- AlN(0001), with NH2 on three in four of the top Al atoms and NH3 on the rest, after adsorbing 1.0 HF per nm², reaction HF(g) → HF(surface, split or whole), 1.00 nm² cell: RPBE//r2SCAN+rVV10 (remark: not checked against measurements; the polar slab has an unscreened field) mean ΔE$_{rxn}$ from zero up to this coverage -1.76 eV
- rearranged surface-fluorinated m-ZrO$_2$($\bar{1}$11) slab bearing F, with a further 2 F substituted for each of 4.5 O atoms per nm², reaction O(surface) + 2 HF(g) → 2 F(surface) + H2O(g), in-plane supercell area: 1.33 nm2: HSE06//r2SCAN+rVV10 (remark: not checked against measurements; a rebuilt layer, which a real surface needn't reach) mean ΔE$_{rxn}$ from zero up to this coverage -1.11 eV, avg. reaction energy, initial coverage 3.0 nm⁻², final coverage as stated -1.06 eV
- W(110) slab, initially bare, with F surface coverage of 10.6 atoms per square nanometre, reaction HF(g) → F(surface) + 1/2 H2(g), in-plane supercell area: 0.85 nm2: RPBE//r2SCAN+rVV10 (remark: r2SCAN+rVV10 missed its lab check) mean ΔE$_{rxn}$ from zero up to this coverage -0.83 eV
- initially bare RuAl(110), after adsorbing 8.0 Cl per nm², reaction Cl(g) → Cl(surface), 1.00 nm² cell: r2SCAN+rVV10 (remark: this method missed its lab check; r2SCAN+rVV10's magnetism here may be an artefact) mean ΔE$_{rxn}$ from zero up to this coverage -3.80 eV